First-principles data

When La<sub>2</sub>SiO<sub>5</sub> (−101) covered by Cr (110) is calculated with r²SCAN+rVV10 (remark: this method failed a lab check: a work of adhesion's change between two substrates), the work of separation (WoS) is 1.50 J m⁻², the adhesion work (no more than twice the surface energy of the metal) is 1.50 J m⁻² and the contact angle (CA) is 121 degrees.

When an I4<sub>1</sub>/amd Sn (100)/P4/mmm FePt (001) stack is calculated with r²SCAN+rVV10, the work of interfacial separation is 2.83 J m⁻², the closest atomic contact across the interface is 2.64 Å and the contact potential difference is -0.503 eV.

When a P6<sub>3</sub>/mmc MoS<sub>2</sub> (0001)/Pm-3m LaAlO<sub>3</sub> (110) stack is calculated with r²SCAN+rVV10, the work of interfacial separation is 0.422 J m⁻², the closest atomic contact across the interface is 2.86 Å and the potential step due to the interface dipole is 0.134 eV.

We ran r²SCAN+rVV10 on P-6m2 InSe(0001) on Pnma Sr2Ge(100) and found that its work of interfacial separation is 0.582 J m⁻², its closest atomic contact across the interface is 3.08 Å and its potential step due to the interface dipole is 2.00 eV.

We ran r²SCAN+rVV10 on a P2<sub>1</sub>2<sub>1</sub>2<sub>1</sub> BaGeO<sub>3</sub> (001)/P-4m2 InGaAs<sub>2</sub> (001) [zincblende (100)] stack and found that its work of interfacial separation is 0.764 J m⁻², its closest atomic contact across the interface is 1.93 Å and its potential step due to the interface dipole is -1.99 eV.

When an I-42d CuInS<sub>2</sub> (101)/P6<sub>3</sub>/mmc AgAlO<sub>2</sub> (10-10) stack is calculated with r²SCAN+rVV10, the work of interfacial separation is 0.713 J m⁻², the closest atomic contact across the interface is 2.17 Å and the potential step due to the interface dipole is 0.993 eV.

When an I4/mmm In (110)/Cmcm ZrSi<sub>2</sub> (001) stack, coincidence cell 4 is calculated with r²SCAN+rVV10, the work of interfacial separation is 1.46 J m⁻², the closest atomic contact across the interface is 2.68 Å and the contact potential difference is -0.316 eV.

When a P2<sub>1</sub>3 CoSi (111)/P-3m1 Ti<sub>2</sub>O (01-11) stack is calculated with r²SCAN+rVV10, the work of interfacial separation is 3.95 J m⁻², the closest atomic contact across the interface is 2.02 Å and the contact potential difference is 1.39 eV.

We ran r²SCAN+rVV10 on a Cmcm TaB (001)/Fm-3m MgO (100) stack (remark: this method failed a lab check: work of separation) and found that its work of interfacial separation is 0.991 J m⁻².

When P63/mmc Zr3Al3C5(0001) on Cmc21 SrBi2Ta2O9(100) is calculated with r²SCAN+rVV10 (remark: this method failed a lab check: work of separation), the work of interfacial separation is 3.18 J m⁻².

We ran r²SCAN+rVV10 on a Fm-3m SrSe (100)/F-43m BeSe (110) stack and found that its work of interfacial separation is 0.285 J m⁻², its closest atomic contact across the interface is 2.29 Å and its potential step due to the interface dipole is -0.708 eV.

We ran r²SCAN+rVV10 on a Fm-3m Ni (110)/Pnma SrY<sub>2</sub>O<sub>4</sub> (100) stack, coincidence cell 3 (remark: this method failed a lab check: work of separation) and found that its work of interfacial separation is 1.27 J m⁻².

When a P31c Si<sub>3</sub>N<sub>4</sub> (10-10)/Fm-3m Rb<sub>2</sub>S (110) stack is calculated with r²SCAN+rVV10, the work of interfacial separation is 2.13 J m⁻², the closest atomic contact across the interface is 2.12 Å and the potential step due to the interface dipole is 3.03 eV.

When a Fm-3m Ar (110)/C2/c LuNbO<sub>4</sub> (010) stack is calculated with r²SCAN+rVV10, the work of interfacial separation is 0.161 J m⁻², the closest atomic contact across the interface is 3.30 Å and the potential step due to the interface dipole is -0.206 eV.

We ran r²SCAN+rVV10 on an Im-3m Na (110)/F-43m AlSb (110) stack (remark: this method failed a lab check: work of separation) and found that its work of interfacial separation is 0.877 J m⁻².

When a P4<sub>2</sub>/mnm IrO<sub>2</sub> (110)/P-4m2 CdZnTe<sub>2</sub> (001) [zincblende (100)] stack is calculated with r²SCAN+rVV10 (remark: this method failed a lab check: work of separation), the work of interfacial separation is 0.970 J m⁻².

We ran r²SCAN+rVV10 on a P2/c YTaO<sub>4</sub> (001)/Pca2<sub>1</sub> Bi<sub>2</sub>MoO<sub>6</sub> (120) stack and found that its work of interfacial separation is 1.03 J m⁻², its closest atomic contact across the interface is 2.19 Å and its potential step due to the interface dipole is 0.481 eV.

When I-4 Cu2ZnSnS4(001) on I4/mmm SrO2(001) is calculated with r²SCAN+rVV10, the work of interfacial separation is 0.488 J m⁻², the closest atomic contact across the interface is 2.01 Å and the potential step due to the interface dipole is 1.04 eV.

We ran r²SCAN+rVV10 on a Cmc2<sub>1</sub> Zn<sub>2</sub>PN<sub>3</sub> (100)/Cmc2<sub>1</sub> Mg<sub>2</sub>PN<sub>3</sub> (100) stack and found that its work of interfacial separation is 3.29 J m⁻², its closest atomic contact across the interface is 2.02 Å and its potential step due to the interface dipole is 1.91 eV.

We ran r²SCAN+rVV10 on a Fm-3m TiN (100)/Pnma CuSbS<sub>2</sub> (001) stack (remark: this method failed a lab check: work of separation) and found that its work of interfacial separation is 1.01 J m⁻².

When Pnma Tl2BeF4(001) on P63/mmc MoS2(0001) is calculated with r²SCAN+rVV10, the work of interfacial separation is 0.263 J m⁻², the closest atomic contact across the interface is 3.27 Å and the potential step due to the interface dipole is -0.0358 eV.

When a R-3m As (0001)/I-42d MgGeP<sub>2</sub> (110) stack is calculated with r²SCAN+rVV10 (remark: this method failed a lab check: work of separation), the work of interfacial separation is 0.375 J m⁻².

When a P6<sub>3</sub>/mmc Sm (0001)/Fm-3m BaF<sub>2</sub> (111) stack is calculated with r²SCAN+rVV10 (remark: this method failed a lab check: work of separation), the work of interfacial separation is 0.671 J m⁻².

We ran r²SCAN+rVV10 on a Fm-3m GeTe (111)/P6<sub>3</sub>/mmc Li<sub>3</sub>P (0001) stack and found that its work of interfacial separation is 0.808 J m⁻², its closest atomic contact across the interface is 2.38 Å and its potential step due to the interface dipole is 1.82 eV.